First-principles data

We ran r2SCAN meta-GGA on a Si_{Al} center (site 1 of 2) in monoclinic In3Ga3Al2As8 (space group Cm, no. 8) (1 out of 6) (remark: doubtful: it includes the strain energy of another functional's geometry) and found that its ΔE_sub is 2.05 eV. When a Ni_{Zn} center in hexagonal LaPt2Zn3 (space group P6/mmm, no. 191) (1 out of 18) is calculated with HSE06 hybrid DFT (remark: doubtful), the ΔE_sub is 0.40 eV. We ran HSE06 hybrid DFT on Sr substituting for Ba in Ba3Mg4Zn4 (space group I-42m) (1 in 9) and found that its ΔE_sub is 0.06 eV. When a Ti_{Ca} center (4-fold site) in triclinic Ca5Pd2 (space group P-1, no. 2) (1 out of 20) is calculated with MACE-MPA-0 (machine-learned potential), the ΔE_sub is 1.17 eV. We ran HSE06 hybrid DFT on a Sb_{Te} center (site 3 of 4) in trigonal Nb2MoSe2Te4 (space group P3m1, no. 156) (1 out of 16) (remark: doubtful: it includes the strain energy of another functional's geometry) and found that its ΔE_sub is 0.88 eV. We ran r2SCAN+rVV10 on a P_{O} center in tetragonal MoOCl4 (space group I4, no. 79) (1 out of 4) and found that its ΔE_sub is 4.99 eV. When an As_{S} center (site 2 of 5) in monoclinic Hf2Sn2S5Se3 (space group Pm, no. 6) (1 out of 10) is calculated with rVV10, the ΔE_sub is 2.68 eV. We ran PET-OMat-S (machine-learned potential) on a Hf_{Ti} center in tetragonal Ti2Rh4Ni2B (space group I4/mmm, no. 139) (1 out of 8) and found that its ΔE_sub is -0.69 eV. When a Li_{Ni} center in spinel Ni2GeO4 (1 out of 8) is calculated with r2SCAN meta-GGA, the ΔE_sub is -1.08 eV. When a Pb_{Al} center (site 3 of 3) in tetragonal RuNi4Al5 (space group P4/mmm, no. 123) (1 out of 20) is calculated with GGA-PBEsol, the ΔE_sub is 2.82 eV. We ran HSE06 hybrid DFT on a Zr_{Sc} center in cubic Fr2RbScF6 (space group Fm-3m, no. 225) (1 out of 4) (remark: doubtful: it includes the strain energy of another functional's geometry) and found that its ΔE_sub is 2.92 eV. We ran r2SCAN meta-GGA on a Re_{Pd} center in L12 PdCu3 (space group Pm-3m, no. 221) (1 out of 8) and found that its ΔE_sub is 2.64 eV. We ran PET-MAD-S 1.6 (machine-learned potential) on a Bi_{Cd} center (site 3 of 4) in trigonal Cd4Zn2Se3Te3 (space group P3m1, no. 156) (1 out of 12) and found that its ΔE_sub is 1.67 eV. When an Al_{Zn} center (site 3 of 4) in monoclinic Cd3Zn4O7 (space group Cm, no. 8) (1 out of 12) is calculated with r2SCAN meta-GGA, the ΔE_sub is -3.45 eV. We ran MACE-MPA-0 (machine-learned potential) on V substituting for W (next to 5 S and 1 Te) in a sheet of W2S3Te (1 in 12) and found that its ΔE_sub is -0.50 eV. We ran DFT-LDA on a S_{O} center (3-fold site) in trigonal K3NaMo2O8 (space group P-3m1, no. 164) (1 out of 24) (remark: doubtful: it includes the strain energy of another functional's geometry) and found that its ΔE_sub is 2.56 eV. When In substituting for Al (5-fold site) in CaPt4Al6 (space group P-6m2) (1 in 18) is calculated with r2SCAN meta-GGA, the ΔE_sub is 1.08 eV. We ran r2SCAN meta-GGA on a Ga_{Au} center (14-fold site) in tetragonal Ca3ScAu4 (space group P4/mmm, no. 123) (1 out of 16) (remark: doubtful) and found that its ΔE_sub is 0.76 eV. When a Sr_{Eu} center in hexagonal EuAu5 (space group P6/mmm, no. 191) (1 out of 6) is calculated with r2SCAN meta-GGA (remark: doubtful: it includes the strain energy of another functional's geometry), the ΔE_sub is 0.00 eV. We ran GGA-PBEsol on Re substituting for Zr in ZrO2 (space group P42/nmc) (1 in 16) and found that its ΔE_sub is 8.27 eV. When Sc substituting for V in V (space group Im-3m) (1 in 32) is calculated with BEEF-vdW (remark: doubtful: it includes the strain energy of another functional's geometry), the ΔE_sub is 1.29 eV. We ran GGA-PBEsol on a Zn_{Pb} center in α-PbO2 (1 out of 8) and found that its ΔE_sub is 2.57 eV. When Ag substituting for Al in gamma-TiAl (space group P4/mmm) (1 in 16) is calculated with PET-OMat-S (machine-learned potential), the ΔE_sub is 0.84 eV. When a Cd_{Al} center in cubic AlSb (space group Pa-3, no. 205) (1 out of 16) is calculated with LAK (remark: doubtful: it includes the strain energy of another functional's geometry), the ΔE_sub is 0.35 eV.